LC-ωPBE-D3(BJ)/SMD//B3LYP-D4 gives aqueous-phase rupture of the Si–O linkage in Si(OSiH3)(OH)F-OSiH3, a cluster mimicking SiO2, by HF2⁻ in the presence of NH4⁺ (associative route in 1 M pre-associated etchant with 3 extra explicit solvent waters) (remark: this method missed its lab check; the change with temperature is unreliable) a log10(k_Eyring/s⁻¹) per bond at 80 °C with 1 mol/L pre-associated etchant of 4.4. PBE0-D3(BJ)/SMD//B3LYP-D4 gives the wet-etch step in which aqueous HF2⁻ breaks the Si-O bond of the SiO2 cluster model SiF3-OSiH3 (associative attack at 1 molar etchant, with 2 more water molecules included explicitly) (remark: this method missed its lab check; the change with temperature is unreliable; rough, as its top isn't a saddle) a log10 of the per-bond transition state theory rate in s⁻¹ at 80 °C in 1 M etchant of 7.0. PBE0-D3(BJ)/SMD//B3LYP-D4 gives the aqueous cleavage of the Y-O bond of Y(OH)2(H2O)-OSi(OH)3 (a cluster model of a silicate of Y) by HF2⁻ (3 further explicit waters, etchant at 1 mol/L, a path on which the metal first binds the new group) (remark: this method missed its lab check; the change with temperature is unreliable; the metal has fewer neighbors than in many solids, so may react far more easily than its film; the metal may hold too few waters; ωB97M-V's barriers on metals are below measured ones; forms with a further bridge, which can be much lower, were left out) a log10 of the per-bond transition state theory rate in s⁻¹ at 80 °C in 1 M etchant of 7.9. PBE0-D3(BJ)/SMD//B3LYP-D4 gives the wet-etch step in which aqueous HF2⁻ breaks the Si-N bond of the SiBN cluster model Si(NH2)3-NHBH2 (associative attack at 1 molar etchant, with 3 more water molecules included explicitly) (remark: this method missed its lab check; the change with temperature is unreliable; probably overstates the barrier, as another protonated group would leave first; ωB97M-V's Si-N barriers are far below those from measured etch rates) a log10 of the per-bond transition state theory rate in s⁻¹ at 80 °C in 1 M etchant of 1.6. ωB97M-V/C-PCM//B3LYP-D4 gives the cleavage of the Y–O bond of the yttrium silicate cluster model Y(OH)2(H2O)-OSi(OH)3 by OH⁻ in water (3 additional explicit water molecules, 1 M etchant, hydrolysis) (remark: this method missed its lab check; the change with temperature is unreliable; the metal has fewer neighbors than in many solids, so may react far more easily than its film; the metal may hold too few waters; ωB97M-V's barriers on metals are below measured ones; forms with a further bridge, which can be much lower, were left out) a log10 of the per-bond transition state theory rate in s⁻¹ at 80 °C in 1 M etchant of 6.2. r²SCAN-D4/SMD//B3LYP-D4 gives the aqueous oxidation of the Si-Ge bond of SiH3-GeH3 (a cluster model of SiGe) by H2O2 with HCl (3 further explicit waters, etchant at 1 mol/L, its parts already together, one-step oxidation) (remark: this method missed its lab check; the change with temperature is unreliable; ωB97M-V's barriers for Ge and SiGe are far above those from measured etch rates) a log10(k_Eyring/s⁻¹) per bond at 80 °C with 1 mol/L pre-associated etchant of -2.9. ωB97M-V/C-PCM//B3LYP-D4 predicts that Si-C bond rupture in the Si(OH)3-CF3 model cluster by OH⁻(aq), representing a pristine or plasma-processed low-k film (associative attack at 1 molar etchant, with 3 more water molecules included explicitly) (remark: this method missed its lab check; the change with temperature is unreliable) has a log10 of the per-bond transition state theory rate in s⁻¹ at 80 °C in 1 M etchant of 5.5. LC-ωPBE-D3(BJ)/SMD//B3LYP-D4 predicts that aqueous-phase scission of the tin–oxygen bond in SnF3-OSn(OH)3 (a molecular model for SnO2) by H3PO4 (1 M etchant, 3 more waters treated explicitly, bond from the metal to the incoming group forms first) (remark: this method missed its lab check; the change with temperature is unreliable; rough, as its top isn't a saddle; the metal has fewer neighbors than in many solids, so may react far more easily than its film; the metal may hold too few waters; ωB97M-V's barriers on metals are below measured ones; forms with a further bridge, which can be much lower, were left out) has a log10 of the per-bond transition state theory rate in s⁻¹ at 80 °C in 1 M etchant of 2.2 and a log10 of the per-bond transition state theory rate in s⁻¹ at 160 °C in 1 M etchant of 4.0. ωB97M-V/C-PCM//B3LYP-D4 gives aqueous-phase scission of the germanium–oxygen bond in GeH2(SiH3)-OH (a molecular model for SiGe) by HF (associative attack at 1 molar etchant, with 3 more water molecules included explicitly) (remark: this method missed its lab check; the change with temperature is unreliable) a log10 of the per-bond transition state theory rate in s⁻¹ at 80 °C in 1 M etchant of 1.4. ωB97M-V/C-PCM//B3LYP-D4 gives hydrolysis of SiF3–OSiF3 (a cluster mimicking SiO2) at the Si–O bond promoted by H3PO4(aq) (associative attack at 1 molar etchant, with 3 more water molecules included explicitly) (remark: this method missed its lab check; the change with temperature is unreliable) a log10 of the per-bond transition state theory rate in s⁻¹ at 80 °C in 1 M etchant of 5.3 and a log10 of the per-bond transition state theory rate in s⁻¹ at 160 °C in 1 M etchant of 4.9. LC-ωPBE-D3(BJ)/SMD//B3LYP-D4 gives the aqueous cleavage of the Si-Cl bond of SiH(SiH3)2-Cl (a cluster model of silicon after a halogen's etch) by HF2⁻ (3 further explicit waters, etchant at 1 mol/L, associative path) (remark: this method missed its lab check; the change with temperature is unreliable; rough, as its top isn't a saddle) a log10 of the per-bond transition state theory rate in s⁻¹ at 80 °C in 1 M etchant of 6.9. r²SCAN-D4/SMD//B3LYP-D4 predicts that the aqueous cleavage of the Si-N bond of SiF3-NHCH3 (a cluster model of SiCN) by water (helped by H3PO4) (3 further explicit waters, etchant at 1 mol/L, associative path) (remark: this method missed its lab check; the change with temperature is unreliable; ωB97M-V's Si-N barriers are far below those from measured etch rates) has a log10 of the per-bond transition state theory rate in s⁻¹ at 80 °C in 1 M etchant of 5.1 and a log10 of the per-bond transition state theory rate in s⁻¹ at 160 °C in 1 M etchant of 7.0.